Computed values

| Formula | Symmetry | System | Functional | Remark | Computed E$_g$ [eV] | experimental value |
|---|---|---|---|---|---|---|
| ordered Hf$_{0.25}$Zr$_{0.5}$Ti$_{0.25}$S$_2$ | P$\bar{4}$m2, tetragonal | - | HSE06 | - | 1.23 | - |
| Ba2SnRuO6 | Fm-3m | - | HSE06 | - | 0.00 | - |
| ordered AlSe$_{0.5}$S$_{0.5}$ | Pmn2$_1$, orthorhombic | - | LDA | - | 1.62 | - |
| chromium diantimonide | Fdd2, orthorhombic | biaxially strained by +1.5% in the (010) plane | LDA | - | 0.00 | unstrained CrSb2 (marcasite/loellingite type, Pnnm): band gap 0.16 eV (300 to 550 K, thermal gap, from slope Eg/2kT, resistivity vs temperature) |
| GeSSe | - | 2D slab | HSE06+SOC | - | 0.58 | - |
| HfV$_4$S$_5$Se$_5$ | P3m1, trigonal | at 1 GPa | PBE+D3(BJ) | - | 0.00 | - |
| tantalum(V) oxide | Pbam, orthorhombic | shear strain of +2.4% between the [100] and [010] directions | HSE06@PBE | - | 4.81 | unstrained Ta2O5 (phase not stated): band gap 3.9 eV |
| LiLa$_3$In$_4$ | I4mm, tetragonal | - | PBE | - | 0.00 | - |
| alpha-cristobalite silicon dioxide | P4$_1$2$_1$2, tetragonal | at 12 GPa | r2SCAN+D4 | - | 6.89 | SiO2 (amorphous) at ambient pressure: band gap 8.9 eV (approximate) |
| wurtzite AlN | P63mc | +0.8% uniaxial strain along [11-20] | PBEsol | - | 4.05 | unstrained AlN (2H, P63mc): band gap 6.2 eV (300 K) |
| NaIO2F2 | Cmcm | +2.4% biaxial strain in the (010) plane, other dimensions held | HSE06@PBE | - | 5.87 | - |
| GeSc$_2$Se$_2$Te$_2$ | Imm2, orthorhombic | under uniaxial strain of -1.2% in the [001] direction | PBE | - | 0.38 | - |
| In4PAs2Sb | Amm2 | - | HSE03 | doubtful: the step to a band edge, which was taken from another method's bands, may not hold here | 0.00 | - |
| HfNbTi$_2$Si$_4$ | Pmmm, orthorhombic | at 10 GPa | PBEsol | - | 0.00 | - |
| scandium dodecaboride | Fm$\bar{3}$m, cubic | biaxially strained by -0.75% in the (110) plane | LAK | - | 0.00 | unstrained ScB12 (phase not stated): band gap 0 eV (a metal, no gap) |
| MnZnSe$_2$ | Cm, monoclinic | - | HSE06 | - | 2.51 | - |